WMo3Te2S6 (Pm)
functional: LDA
remark: doubtful: it includes the strain energy of another functional's geometry
ΔE_mix vs. Pmm2 WMo3Te8 and Pmm2 WMo3S8: 21.71 meV per atom